compound  symmetry  theory  compression modulus [GPa]
Pd6Ge2P  P-62m, No. 189  r2SCAN  175